{"compound": "β-Ga2O3", "space_group": "C2/m", "system": "Ge on Ga's site next to a vacancy of Ga, charge -1, spin 1/2, on the Ga site with 4 O at a mean 1.84 Å and the Ga site with 4 O at a mean 1.84 Å, about Cs symmetry, nucleus: Ga with 6 O at 1.91 to 2.12 Å, 2.01 Å from the atom with the most spin", "method": "PBEsol on HSE06 geometries", "remark": "this charge is never the stable one; the isotropic part lacks core polarization", "⁶⁹Ga isotropic hyperfine coupling [MHz]": -72.2, "dipolar hyperfine coupling T(⁶⁹Ga) (A∥ = A_iso + 2T) [MHz]": 0.31}